Calculated properties

We ran transition-state theory on r²SCAN+rVV10 on the reaction Si-N + CH3OH → Si-OCH3 + H-N of one molecule with one Si-N bond in amorphous SiBCN with 8% H (modelled as Si28B24N54C8H10) (at one 1.84 Å bond picked for a low transition state and for a low product, with the attacked Si bonded to 4 N, and the leaving N to 3 Si at angles of 108° and 129° to the bond) (remark: not checked against measurements; the glass is a bond-switching model; this glass's gap and easiest reactions may be those of defects; no tunnelling or back reaction) and found that its log10 of the rate constant in s⁻¹ (once the molecule is beside the bond, 400 °C) is 9.5, its log10 of the rate per bond in s⁻¹ (in equilibrium with the gas at 1 bar, 400 °C) is 8.5, its log10 of the rate constant in s⁻¹ (once the molecule is beside the bond, 900 °C) is 10.8 and its log10 of the rate per bond in s⁻¹ (in equilibrium with the gas at 1 bar, 900 °C) is 6.9.
We ran BEEF-vdW + harmonic transition-state theory on rescaled rev-vdW-DF2 geometries and vibrations on O migration (outward) at ScSi(010) (Sc termination) (cell axes with c < a < b, O density 1.7 nm⁻², from the best site ≤ 2.15 Å beneath the surface to the best surface site) (remark: not checked against measurements; run without spin, though it may be magnetic) and found that its log10 of the rate constant in s⁻¹ (200 °C) is -1.3, its log10 of the rate constant in s⁻¹ (300 °C) is 1.2 and its log10 of the rate constant in s⁻¹ (400 °C) is 2.9.